First-principles data

In4Se3 (Pnnm), (010) surface / DFT-r2SCAN / γ_surf 0.2 J m⁻²
As4Cu2Mg3O16 (P1) / AMSET without the carriers' screening of phonons (r2SCAN's bands fitted to HSE06's, with spin-orbit coupling) / ratio of POP to total scattering rate for electrons in the pristine crystal at T = 900 K 80 % / n-type power factor anisotropy at 900 K (AMSET, best-axis peak over worst-axis value at the same doping) 29.4 / peak n-type thermoelectric power factor S²σ at 900 K along the most favorable axis, from AMSET 1.1 μW/(cm K²) / electrical conductivity at an electron concentration of 10¹⁹ cm⁻³ and 900 K (AMSET) 0.00 S/cm / electron drift mobility μ computed using AMSET at a carrier density of 10¹⁹ cm⁻³ and 900 K 0.0 cm² V⁻¹ s⁻¹
ReTi3 (Fm-3m) / G0W0 from r2SCAN / excited-electron lifetime at 2 eV from one-shot GW 6.03 fs / electron IMFP at 2 eV (G0W0) 2.8 nm / electron IMFP at 5 eV (G0W0) 0.6 nm / inelastic lifetime τ of 2 eV holes in the G0W0 approximation 4.0 fs / hole IMFP at 2 eV (G0W0) 1.0 nm
beta-silver gallate / HSE06 with spin-orbit coupling / DOS effective mass of electrons in the n region 0.31 m_e / calculated minimum direct gap minus fundamental gap 0.10 eV
1T-titanium(IV) telluride (P-3m1) / vdW-DF3-opt2 / net magnetization 0.0 μB/atom
Co2Fe15Nd2 (R-3m) / DFT-r2SCAN / mean atomic volume 14 Å³ per atom
LaOsSi3 (I4mm) / DFT-r2SCAN / median-to-maximum ratio of the plasma frequencies along the three principal axes 0.74 / fraction of incident solar radiation absorbed by a flat surface 45 % / light transmittance τv of a layer of thickness 200 nm under daylight illumination 0.00 % / quasi-static Q_LSPR (−ε1/ε2) at 555 nm 0.02 / R(555 nm) 55 % / polarization-dependent reflectance difference (555 nm) 12 points
AlC3Ti4 (P6_3/mmc) / r2SCAN, from the Fermi surface / average Drude plasma frequency 3.02 eV
In3MgSr4 (R-3m), start: PBEsol / G0W0 from PBEsol / PBEsol+G0W0 quasiparticle lifetime of electrons 2 eV above the Fermi level 5.0 fs / PBEsol+G₀W₀ inelastic mean free path (IMFP) of 2 eV electrons 1.5 nm / τh at 2 eV (G₀W₀, PBEsol starting point) 2.4 fs / PBEsol+G₀W₀ inelastic mean free path (IMFP) of 2 eV holes 1.3 nm / PBEsol+G₀W₀ inelastic mean free path (IMFP) of 5 eV electrons 0.6 nm
BeO3Zn2 (Imm2) / DFT-HSE06 / formation enthalpy -1.9 eV per atom
Sb16Te3 (R-3m) / Meep, on r2SCAN+rVV10 / 248 nm extinction ratio as a wire-grid polarizer 15.3 dB / WGP transmission T (λ = 248 nm) 41 %
2H-tantalum(IV) sulfide (P6_3/mmc), wavelength: 800, thickness: 10 / DFT-r2SCAN / a* 3 / b* component in CIE L*a*b* color space -8 / C* 9 / fraction of incident solar radiation absorbed by a flat surface 70 % / light transmittance τv of a layer of thickness 10 nm under daylight illumination 73 % / hyperbolic bandwidth 0.65 eV
Ba3In2P4 (C2/c) / derived from AMSET without the carriers' screening of phonons (r2SCAN's bands fitted to HSE06's, with spin-orbit coupling), and from the phonons' Boltzmann equation (r2SCAN+rVV10) / figure of merit zT at 600 K and optimal electron doping, with κl scaled from its 300 K value 0.488
Zr4NiCu (I422), (312) surface, no spin / DFT-r2SCAN / γ_surf 1.8 J m⁻²
As2BaO6 (P-31m) / DD-r2SCANH with spin-orbit coupling / calculated band-gap energy 7.0 eV
SrLa2Te3 (C2/m), spin-orbit: if heavy / the bands' velocities (r2SCAN, with PBEsol's spin-orbit correction) / unscreened plasma frequency (r2SCAN, spin-orbit corrected where applicable) 3.36 eV
stannite-type CuInSe4Zn2 / PBEsol, with the gap widened to HSE06's / high-frequency dielectric constant with the band gap corrected to the HSE06 value 7.6 / static permittivity εs (HSE06-corrected band gap) 10.4
thortveitite-type scandium pyrosilicate, gap: HSE06, wavelength: 589, thickness: 500 / an independent-particle absorption spectrum (r2SCAN, shifted to HSE06's gap) / calculated blueshift of the optical absorption onset from the electronic band gap 0.31 eV / 589 nm refractive index 1.78 / birefringence at a wavelength of 589 nm 0.062; vs lab value: refractive index = 1.756 (thortveitite, single crystal, at 589 nm, least principal value)
ilmenite NaBiO3 (R-3) / DD-RSH-CAM with spin-orbit coupling / calculated band-gap energy 3.9 eV; vs lab value: band gap = 2.6 eV
AsO6SbW (Amm2) / DFT-HSE06 / calculated band-gap energy 3.6 eV
PdPt4 (Immm), H interstitial (H_i) / DFT-r2SCAN / binding energy of a single interstitial H atom -0.25 eV / relaxation volume Ω_rel of an interstitial hydrogen atom 3.8 Å³ / difference in total cell magnetic moment (with minus without one interstitial H atom) -0.55 μ_B
BMo3 (Cmcm), (131) surface / DFT-r2SCAN / γ_surf 3.0 J m⁻²
Ca2O4Zr (P4_122) / DFT-r2SCAN / bulk modulus B0 119 GPa
GaLiSe6Sn2 (Cc) / HSEsol / calculated band-gap energy 2.4 eV
wurtzite-derived orthorhombic zinc tin nitride (Pna2_1), (120) surface / DFT-r2SCAN / γ_surf 1.6 J m⁻²
GdAuTe2 (P-421m) / DFT-HSE06 / calculated band-gap energy 0.9 eV
BiLi5S4 (P2/m) / DFT-HSE06 / net magnetization 0.0 μB/atom
OSc2 (I4_1/amd), (001) surface / DFT-r2SCAN / γ_surf 1.2 J m⁻²
Mo2Ni3P (P6_3/mmc) / DFT-r2SCAN (remark: the magnetic order is undecided) / net magnetization 0.2 μB/atom
BCTa2 (Cmcm) / DFT-r2SCAN / net magnetization 0.0 μB/atom
Ce2FeRu3 (R-3m) / r2SCAN+DMFT at 600 K with a fixed double counting and no 4f levels on trivalent Ce / DMFT absorption coefficient at 5000 nm 38.3 per μm / band gap in the paramagnetic state (DMFT optics) 0.0 eV / DMFT optical conductivity integrated up to 0.5 eV, normalized to the band-structure value 106 % / reflectivity at 5000 nm (DMFT) 88 % / solar absorptance αs of a planar surface (DMFT) 34 %
As2Pd4Sr (P4_2/mnm) / DFT-r2SCAN / shear modulus of elasticity 43 GPa / Young's modulus E 114 GPa